When Cd-doped GaSe (10^18 cm⁻³) grown at 900 °C with an anion share of 0.77 is calculated with VASP (PBEsol with hybrid band edges) (remark: in holes, at the solubility limit), the log10 doping limit (cm⁻³) is 16.30.